| Compound | Symmetry | Theory | Result |
|---|---|---|---|
| tetragonal CaP2Pt4 | P4_2/mnm | r2SCAN | volume-normalised absorption cross-section of a small spherical particle in water over 400–700 nm 20 μm²/μm³; volume-normalised absorption cross-section of a small spherical particle in water over 700–1350 nm 5.4 μm²/μm³ |
| tetragonal AuMg5Pt4 | P4/mmm | r2SCAN | average Bader volume of Mg 5.2 Å^3; average Bader volume of Pt 26.3 Å^3; average Bader volume of Au 27.1 Å^3 |
| tetragonal BrCl2KMn | P4/mmm | HSE06 | calculated band gap E_g 5.03 eV |
| rhombohedral Ba2Cu2Rh | R-3m | r²SCAN+rVV10 | R at λ = 450 nm 47 %; R at λ = 550 nm 41 %; R at λ = 633 nm 42 %; R at λ = 650 nm 44 % |